Crystal, System, Method, Remark, "Binding energy, positive = bound, referenced to 2 separate F interstitial atoms 5.1 Å into the amorphous InGaZnO4, at E_F = E_V(a-InGaZnO4) [eV]", "Binding energy (positive if bound) relative to 2 separate atoms of interstitial F 5.1 Å into the amorphous InGaZnO4, Fermi level at mid-gap of amorphous InGaZnO4 [eV]", "Binding energy, positive = bound, referenced to 2 separate F interstitial atoms 5.1 Å into the amorphous InGaZnO4, at E_F = E_C(a-InGaZnO4) [eV]"
defect complex V_O + 2 F near the heterointerface of an amorphous SiO2 film on amorphous InGaZnO4, distance from interface 2 into the amorphous InGaZnO4: 2.2 Å, HSE06 hybrid DFT, one site in one model; the defect moves or rebonds away from this site; an unsure charge correction; a lower structure may be missing; not checked against measurements, -3.85, 1.40, 2.21